Within BLYP, NiAuIn (Imma) (+1% axial strain in the [010] direction) is found to have a volume of 20.4 Å³ per atom.

W4Nb3 (I4/mmm) was studied in DFT (PBEsol), where its volume equals 16.4 Å³ per atom.

Within PBE0, RbKNaP (F-43m) is found to have a computed band gap of 2.20 eV.

Within OFR2, LiZrNO (Pmmn) (on the lattice of LiTiNO) (remark: doubtful: a control may not isolate what it is meant to, or may not be quite as described) is found to have a computed smallest direct gap of 0.859 eV.

Within rev-vdW-DF2, Mg2HgZnTe4 (P3m1) (remark: doubtful: it includes the strain energy of another functional's geometry) is found to have an energy of formation of -0.53 eV per atom.

Within r2SCAN+rVV10, NiC2N2SeS (Cm) (+3% axial strain in the [010] direction) (remark: without LO-TO splitting) is found to have a top optical phonon of 2195 cm⁻¹.

Within MS1, ScAgPtZn (F-43m) is found to have an energy of formation of -0.64 eV per atom.

YAl2N3 (Imm2) was studied in hybrid DFT (HSE06), where its computed band gap equals 2.95 eV.

ordered PbSbO2Br0.5Cl0.5 (Amm2) was studied in DFT (r2SCAN), where its static permittivity equals 27.4.

Within DFT (PBEsol), LiCaN (P42/mmc) is found to have a bulk modulus of 69 GPa.

Within PET-OMAD-S (machine-learned potential), SrAu5 (F-43m) is found to have an energy of formation of -0.40 eV per atom.

Within DFT (PBEsol), SrZn2P (I-4m2) is found to have a volume of 21.1 Å³ per atom.